Simulation summary

## Al2Cu (I4/mcm, no. 140), germanium diffusing by the vacancy mechanism, on the Al sublattice, in a pair with one Al vacancy
DFT-r2SCAN results
remark: this method missed its lab check
activation energy of diffusion at a fixed vacancy concentration: 0.59 eV

## 4H-SiC (P63mc), Au on C's site, 4H polytype, hexagonal (h) C site, charge +1, no free-carrier scattering, 1e20 defects/cm³
PBEsol (partly with r²SCAN force constants) + T-matrix and Boltzmann transport results
remark: the same calculation in r2SCAN missed its lab check on dopants that give free carriers; the defect's scattering is probably a little low; from a small supercell, whose images affect the defect strongly
average phonon-defect scattering rate at 2 THz due to force-constant changes only: 15 ns⁻¹
average phonon-defect scattering rate at 3 THz due to force-constant changes only: 830 ns⁻¹
average phonon-defect scattering rate at 4 THz due to force-constant changes only: 120 ns⁻¹
average phonon-defect scattering rate at 6 THz due to force-constant changes only: 160 ns⁻¹
average phonon-defect scattering rate at 8 THz due to force-constant changes only: 170 ns⁻¹
average phonon-defect scattering rate at 12 THz due to force-constant changes only: 130 ns⁻¹